First-principles data

Task: estimate the LAK ΔSCF on r2SCAN geometries result for an O atom (bonded to 2 W at 2.08 to 2.23 Å, 1 Hf at 2.17 Å and 1 La at 2.79 Å; bonded to the added La; 1.7 Å into the monoclinic HfO2(010) from the electrode's outer plane) at La on Hf's site (2.7 Å into the monoclinic HfO2(010) from the electrode's outer plane) in a stack of sandwich of m-phase HfO$_{2}$(010) between tungsten (110) slabs (oxygen content raised by 5.6 atoms per nm²) (remark: atoms' shifts narrowly missed their lab check; one small model of the interface; includes a wider rearrangement of the stack; atoms move off their sites; the shift's zero is unsure by a few tenths of an eV).
Answer: core-level O 1s binding-energy shift (relative to the mean line 3 to 5.5 Å from the metal in the monoclinic HfO2(010) without the defect) -0.78 eV